First-principles data

With DD-r2SCANH, we obtain for CdHg2S2Se (space group C2, monoclinic) a calculated maximum bandgap in the neighbourhood of the Fermi energy of 1.943 eV and a calculated occupied-unoccupied gap of 1.943 eV.